Calculated properties

LiSrLa3FeO8 (Amm2) by r²SCAN+U → field gradient Vzz (Li) 0.08 ×10²¹ V/m², field gradient's asymmetry (Li) 0.36, quadrupole coupling size (Li) 0.077 MHz, highest NQR line (Li) 0.039 MHz, field gradient Vzz (Sr) -3.44 ×10²¹ V/m², field gradient's asymmetry (Sr) 0.20
La2Mn2Se5 (Ima2) by r²SCAN+rVV10 → mean electron effective mass 1.10 m_e